Relaxed structures from a DFT study of Al(CH3)Cl adsorbed on Al-terminated Ni2Al3(10-11)

They can include metastable forms and reference structures, such as a clean host or a free molecule. Learned potentials proposed many of the starting structures, and made any amorphous part.

A slab (Al61CClH3Ni30), relaxed in rev-vdW-DF2 with the first 50 atoms held:
96
Lattice="11.7163 0 0 -5.5533 10.3166 0 0 0 27.5" pbc="T T F"
Al 5.361 1.13 6
Al 1.908 3.193 6
Al -1.546 5.256 6
Al 6.716 7.32 6
Al 3.262 9.383 6
Al 2.685 0.572 6.108
Al 8.154 1.882 6.054
Al -0.769 2.635 6.108
Al 4.7 3.946 6.054
Al 7.493 4.698 6.108
Al 1.246 6.009 6.054
Al 4.039 6.762 6.108
Al -2.208 8.072 6.054
Al 0.585 8.825 6.108
Al 6.055 10.136 6.054
Ni 9.837 0.777 7.418
Ni 6.383 2.841 7.418
Ni 2.929 4.904 7.418
Ni -0.524 6.967 7.418
Ni -3.978 9.031 7.418
Ni 7.162 0.221 7.528
Ni 3.708 2.284 7.528
Ni 0.254 4.348 7.528
Ni -3.2 6.411 7.528
Ni 5.063 8.474 7.528
Al 2.598 0.427 8.839
Al -0.856 2.49 8.839
Al 7.407 4.553 8.839
Al 3.953 6.617 8.839
Al 0.499 8.68 8.839
Al 5.391 1.179 8.892
Al 8.184 1.932 8.946
Al 1.937 3.243 8.892
Al 4.73 3.995 8.946
Al -1.517 5.306 8.892
Al 1.276 6.059 8.946
Al 6.746 7.369 8.892
Al -2.178 8.122 8.946
Al 3.292 9.433 8.892
Al 6.085 10.185 8.946
Ni 7.074 0.074 10.257
Ni 3.62 2.138 10.257
Ni 0.166 4.201 10.257
Ni -3.287 6.264 10.257
Ni 4.975 8.328 10.257
Ni 0.945 1.582 10.366
Ni 9.207 3.645 10.366
Ni 5.753 5.708 10.366
Ni 2.299 7.771 10.366
Ni -1.155 9.835 10.366
Al 8.105 1.793 11.638
Al 4.635 3.87 11.64
Al -2.243 7.979 11.641
Al 6 10.05 11.638
Al 2.606 0.438 11.698
Al -0.829 2.534 11.739
Al 7.413 4.566 11.698
Al 1.185 5.907 11.671
Al 3.967 6.63 11.704
Al 0.504 8.698 11.704
Al 5.412 1.225 11.767
Al 1.96 3.269 11.813
Al -1.505 5.339 11.813
Al 6.776 7.41 11.767
Al 3.311 9.464 11.762
Ni 9.866 0.826 13.238
Ni 0.827 1.4 13.167
Ni 9.102 3.455 13.166
Ni 5.665 5.523 13.189
Ni 2.198 7.602 13.164
Ni -1.277 9.669 13.189
Ni 6.421 2.934 13.27
Ni 2.963 5.007 13.258
Ni -0.449 7.045 13.259
Ni -3.914 9.108 13.27
Al 2.71 0.677 14.445
Al 7.987 1.619 14.416
Al 4.497 3.678 14.404
Al 7.574 4.771 14.445
Al -2.347 7.766 14.404
Al 5.902 9.864 14.416
Al 5.341 1.12 14.464
Al -0.822 2.547 14.545
Al 4.087 6.813 14.456
Al 6.717 7.298 14.464
Al 0.608 8.891 14.456
Al 3.244 9.353 14.469
Al 1.821 3.214 14.566
Al -1.487 5.189 14.565
Al 1.194 5.921 14.595
Al 0.116 4.112 16.501
Cl 1.345 6.181 16.91
H -0.745 2.606 18.406
C -0.207 3.565 18.366
H 0.746 3.45 18.906
H -0.808 4.321 18.894

A slab (Al61CClH3Ni30), relaxed in rev-vdW-DF2 with the first 50 atoms held:
96
Lattice="11.7163 0 0 -5.5533 10.3166 0 0 0 27.5" pbc="T T F"
Al 5.361 1.13 6
Al 1.908 3.193 6
Al -1.546 5.256 6
Al 6.716 7.32 6
Al 3.262 9.383 6
Al 2.685 0.572 6.108
Al 8.154 1.882 6.054
Al -0.769 2.635 6.108
Al 4.7 3.946 6.054
Al 7.493 4.698 6.108
Al 1.246 6.009 6.054
Al 4.039 6.762 6.108
Al -2.208 8.072 6.054
Al 0.585 8.825 6.108
Al 6.055 10.136 6.054
Ni 9.837 0.777 7.418
Ni 6.383 2.841 7.418
Ni 2.929 4.904 7.418
Ni -0.524 6.967 7.418
Ni -3.978 9.031 7.418
Ni 7.162 0.221 7.528
Ni 3.708 2.284 7.528
Ni 0.254 4.348 7.528
Ni -3.2 6.411 7.528
Ni 5.063 8.474 7.528
Al 2.598 0.427 8.839
Al -0.856 2.49 8.839
Al 7.407 4.553 8.839
Al 3.953 6.617 8.839
Al 0.499 8.68 8.839
Al 5.391 1.179 8.892
Al 8.184 1.932 8.946
Al 1.937 3.243 8.892
Al 4.73 3.995 8.946
Al -1.517 5.306 8.892
Al 1.276 6.059 8.946
Al 6.746 7.369 8.892
Al -2.178 8.122 8.946
Al 3.292 9.433 8.892
Al 6.085 10.185 8.946
Ni 7.074 0.074 10.257
Ni 3.62 2.138 10.257
Ni 0.166 4.201 10.257
Ni -3.287 6.264 10.257
Ni 4.975 8.328 10.257
Ni 0.945 1.582 10.366
Ni 9.207 3.645 10.366
Ni 5.753 5.708 10.366
Ni 2.299 7.771 10.366
Ni -1.155 9.835 10.366
Al 8.098 1.802 11.636
Al 4.658 3.851 11.649
Al 1.191 5.939 11.641
Al 6.022 10.047 11.636
Al -0.843 2.508 11.698
Al 7.426 4.584 11.729
Al 3.962 6.633 11.702
Al -2.27 7.969 11.67
Al 0.51 8.695 11.707
Al 2.622 0.482 11.761
Al 5.412 1.198 11.823
Al 1.954 3.303 11.758
Al -1.482 5.342 11.759
Al 6.758 7.409 11.761
Al 3.324 9.475 11.767
Ni -1.275 9.655 13.129
Ni 0.821 1.407 13.181
Ni 9.104 3.461 13.181
Ni 5.643 5.511 13.207
Ni 2.191 7.59 13.212
Ni 9.912 0.864 13.252
Ni 6.434 2.912 13.268
Ni 2.981 5.014 13.25
Ni -0.498 7.063 13.276
Ni -3.906 9.073 13.26
Al 8.001 1.6 14.397
Al -0.711 2.748 14.441
Al 4.529 3.66 14.427
Al -1.639 5.293 14.441
Al 1.045 5.702 14.396
Al 4.118 6.861 14.447
Al 6.805 7.248 14.443
Al 0.604 8.915 14.448
Al 5.902 9.825 14.399
Al 1.935 3.16 14.452
Al 7.501 4.687 14.51
Al 3.244 9.384 14.461
Al 2.595 0.553 14.597
Al 5.333 1.091 14.593
Al -2.264 7.956 14.629
Al 3.948 0.351 16.764
Cl -1.841 8.295 16.938
C 4.098 0.967 18.625
H 4.15 2.066 18.666
H 5.006 0.568 19.101
H 3.232 0.641 19.22

A slab (Al61CClH3Ni30), relaxed in rev-vdW-DF2 with the first 50 atoms held:
96
Lattice="11.7163 0 0 -5.5533 10.3166 0 0 0 27.5" pbc="T T F"
Al 5.361 1.13 6
Al 1.908 3.193 6
Al -1.546 5.256 6
Al 6.716 7.32 6
Al 3.262 9.383 6
Al 2.685 0.572 6.108
Al 8.154 1.882 6.054
Al -0.769 2.635 6.108
Al 4.7 3.946 6.054
Al 7.493 4.698 6.108
Al 1.246 6.009 6.054
Al 4.039 6.762 6.108
Al -2.208 8.072 6.054
Al 0.585 8.825 6.108
Al 6.055 10.136 6.054
Ni 9.837 0.777 7.418
Ni 6.383 2.841 7.418
Ni 2.929 4.904 7.418
Ni -0.524 6.967 7.418
Ni -3.978 9.031 7.418
Ni 7.162 0.221 7.528
Ni 3.708 2.284 7.528
Ni 0.254 4.348 7.528
Ni -3.2 6.411 7.528
Ni 5.063 8.474 7.528
Al 2.598 0.427 8.839
Al -0.856 2.49 8.839
Al 7.407 4.553 8.839
Al 3.953 6.617 8.839
Al 0.499 8.68 8.839
Al 5.391 1.179 8.892
Al 8.184 1.932 8.946
Al 1.937 3.243 8.892
Al 4.73 3.995 8.946
Al -1.517 5.306 8.892
Al 1.276 6.059 8.946
Al 6.746 7.369 8.892
Al -2.178 8.122 8.946
Al 3.292 9.433 8.892
Al 6.085 10.185 8.946
Ni 7.074 0.074 10.257
Ni 3.62 2.138 10.257
Ni 0.166 4.201 10.257
Ni -3.287 6.264 10.257
Ni 4.975 8.328 10.257
Ni 0.945 1.582 10.366
Ni 9.207 3.645 10.366
Ni 5.753 5.708 10.366
Ni 2.299 7.771 10.366
Ni -1.155 9.835 10.366
Al 8.1 1.8 11.628
Al 4.661 3.863 11.648
Al 1.191 5.921 11.638
Al 6.007 10.05 11.641
Al 2.606 0.434 11.71
Al -0.841 2.519 11.707
Al -1.486 5.352 11.748
Al 3.963 6.629 11.702
Al -2.274 7.975 11.699
Al 0.503 8.697 11.695
Al 5.412 1.214 11.768
Al 1.968 3.282 11.758
Al 7.442 4.614 11.77
Al 6.766 7.418 11.777
Al 3.312 9.473 11.766
Ni 9.889 0.859 13.243
Ni 0.837 1.414 13.175
Ni 9.089 3.452 13.166
Ni 5.661 5.539 13.226
Ni -0.482 7.064 13.234
Ni 2.183 7.591 13.164
Ni -1.257 9.656 13.208
Ni 6.428 2.909 13.263
Ni 2.968 4.982 13.254
Ni -3.922 9.099 13.275
Al 7.993 1.58 14.405
Al 4.536 3.692 14.429
Al -1.549 5.232 14.427
Al 1.078 5.775 14.419
Al 4.048 6.803 14.443
Al 5.923 9.903 14.415
Al 2.7 0.633 14.469
Al 5.334 1.118 14.469
Al -0.759 2.684 14.467
Al 1.867 3.193 14.455
Al 0.65 8.898 14.452
Al 3.306 9.333 14.47
Al 7.486 4.625 14.617
Al 6.694 7.329 14.552
Al -2.283 7.918 14.61
Al -3.201 6.233 16.494
Cl 6.533 7.355 16.991
H -1.38 5.294 18.066
C -2.343 5.805 18.218
H 8.725 5.146 18.816
H -2.159 6.722 18.798

A slab (Al61CClH3Ni30), relaxed in rev-vdW-DF2 with the first 50 atoms held:
96
Lattice="11.7163 0 0 -5.5533 10.3166 0 0 0 27.5" pbc="T T F"
Al 5.361 1.13 6
Al 1.908 3.193 6
Al -1.546 5.256 6
Al 6.716 7.32 6
Al 3.262 9.383 6
Al 2.685 0.572 6.108
Al 8.154 1.882 6.054
Al -0.769 2.635 6.108
Al 4.7 3.946 6.054
Al 7.493 4.698 6.108
Al 1.246 6.009 6.054
Al 4.039 6.762 6.108
Al -2.208 8.072 6.054
Al 0.585 8.825 6.108
Al 6.055 10.136 6.054
Ni 9.837 0.777 7.418
Ni 6.383 2.841 7.418
Ni 2.929 4.904 7.418
Ni -0.524 6.967 7.418
Ni -3.978 9.031 7.418
Ni 7.162 0.221 7.528
Ni 3.708 2.284 7.528
Ni 0.254 4.348 7.528
Ni -3.2 6.411 7.528
Ni 5.063 8.474 7.528
Al 2.598 0.427 8.839
Al -0.856 2.49 8.839
Al 7.407 4.553 8.839
Al 3.953 6.617 8.839
Al 0.499 8.68 8.839
Al 5.391 1.179 8.892
Al 8.184 1.932 8.946
Al 1.937 3.243 8.892
Al 4.73 3.995 8.946
Al -1.517 5.306 8.892
Al 1.276 6.059 8.946
Al 6.746 7.369 8.892
Al -2.178 8.122 8.946
Al 3.292 9.433 8.892
Al 6.085 10.185 8.946
Ni 7.074 0.074 10.257
Ni 3.62 2.138 10.257
Ni 0.166 4.201 10.257
Ni -3.287 6.264 10.257
Ni 4.975 8.328 10.257
Ni 0.945 1.582 10.366
Ni 9.207 3.645 10.366
Ni 5.753 5.708 10.366
Ni 2.299 7.771 10.366
Ni -1.155 9.835 10.366
Al 4.663 3.86 11.644
Al 1.191 5.921 11.642
Al -2.265 7.998 11.643
Al 2.608 0.433 11.701
Al 8.105 1.781 11.676
Al -0.848 2.507 11.694
Al 7.413 4.561 11.704
Al 3.977 6.645 11.72
Al 0.507 8.705 11.711
Al 5.975 10.03 11.718
Al 5.412 1.228 11.769
Al 1.967 3.283 11.762
Al -1.499 5.349 11.769
Al 6.782 7.405 11.777
Al 3.311 9.473 11.774
Ni 0.861 1.423 13.148
Ni 9.886 0.873 13.195
Ni 9.105 3.474 13.191
Ni 5.639 5.526 13.191
Ni 2.189 7.581 13.155
Ni -1.261 9.64 13.207
Ni 6.488 2.918 13.31
Ni 2.989 4.977 13.268
Ni -0.493 7.054 13.271
Ni -3.966 9.164 13.308
Al 2.776 0.681 14.449
Al 4.551 3.63 14.408
Al 7.555 4.863 14.43
Al 1.107 5.776 14.427
Al -2.445 7.759 14.397
Al 5.464 1.068 14.45
Al -0.741 2.642 14.473
Al 1.878 3.193 14.461
Al -1.519 5.215 14.468
Al 4.027 6.79 14.504
Al 6.563 7.426 14.466
Al 0.647 8.857 14.47
Al 3.28 9.355 14.475
Al 8.128 1.697 14.611
Al 6.023 10.171 14.756
Al 4.447 10.109 16.784
Cl 8.684 1.828 16.916
C 4.313 9.385 18.608
H 4.835 8.418 18.674
H 3.263 9.233 18.9
H 4.772 10.07 19.338

A slab (Al61CClH3Ni30), relaxed in rev-vdW-DF2 with the first 50 atoms held:
96
Lattice="11.7163 0 0 -5.5533 10.3166 0 0 0 27.5" pbc="T T F"
Al 5.361 1.13 6
Al 1.908 3.193 6
Al -1.546 5.256 6
Al 6.716 7.32 6
Al 3.262 9.383 6
Al 2.685 0.572 6.108
Al 8.154 1.882 6.054
Al -0.769 2.635 6.108
Al 4.7 3.946 6.054
Al 7.493 4.698 6.108
Al 1.246 6.009 6.054
Al 4.039 6.762 6.108
Al -2.208 8.072 6.054
Al 0.585 8.825 6.108
Al 6.055 10.136 6.054
Ni 9.837 0.777 7.418
Ni 6.383 2.841 7.418
Ni 2.929 4.904 7.418
Ni -0.524 6.967 7.418
Ni -3.978 9.031 7.418
Ni 7.162 0.221 7.528
Ni 3.708 2.284 7.528
Ni 0.254 4.348 7.528
Ni -3.2 6.411 7.528
Ni 5.063 8.474 7.528
Al 2.598 0.427 8.839
Al -0.856 2.49 8.839
Al 7.407 4.553 8.839
Al 3.953 6.617 8.839
Al 0.499 8.68 8.839
Al 5.391 1.179 8.892
Al 8.184 1.932 8.946
Al 1.937 3.243 8.892
Al 4.73 3.995 8.946
Al -1.517 5.306 8.892
Al 1.276 6.059 8.946
Al 6.746 7.369 8.892
Al -2.178 8.122 8.946
Al 3.292 9.433 8.892
Al 6.085 10.185 8.946
Ni 7.074 0.074 10.257
Ni 3.62 2.138 10.257
Ni 0.166 4.201 10.257
Ni -3.287 6.264 10.257
Ni 4.975 8.328 10.257
Ni 0.945 1.582 10.366
Ni 9.207 3.645 10.366
Ni 5.753 5.708 10.366
Ni 2.299 7.771 10.366
Ni -1.155 9.835 10.366
Al 8.105 1.797 11.627
Al 4.643 3.865 11.632
Al -2.252 7.983 11.633
Al 6.003 10.052 11.627
Al 2.604 0.444 11.708
Al -0.833 2.527 11.739
Al 7.419 4.567 11.709
Al 1.19 5.914 11.652
Al 3.968 6.631 11.705
Al 0.504 8.7 11.705
Al 5.412 1.219 11.761
Al 1.963 3.272 11.805
Al -1.503 5.343 11.806
Al 6.77 7.406 11.761
Al 3.314 9.47 11.759
Ni 9.869 0.83 13.231
Ni 0.807 1.393 13.195
Ni 9.108 3.434 13.195
Ni 2.977 4.993 13.239
Ni 5.655 5.512 13.198
Ni -0.469 7.051 13.239
Ni 2.204 7.613 13.165
Ni -1.28 9.655 13.198
Ni 6.404 2.921 13.251
Ni -3.917 9.087 13.251
Al 7.954 1.583 14.375
Al 4.51 3.678 14.415
Al -2.351 7.78 14.416
Al 5.883 9.812 14.373
Al 2.683 0.637 14.461
Al 5.314 1.119 14.459
Al 1.861 3.189 14.55
Al 7.55 4.726 14.462
Al 1.16 5.864 14.468
Al 4.085 6.817 14.463
Al 6.733 7.271 14.459
Al 0.611 8.888 14.465
Al 3.244 9.357 14.477
Al -0.856 2.488 14.627
Al -1.53 5.214 14.552
Al 0.137 4.157 16.34
H -0.536 1.267 16.837
H 9.64 2.196 16.85
C -0.978 2.276 16.767
H -0.678 2.756 17.724
Cl 0.642 4.993 18.256
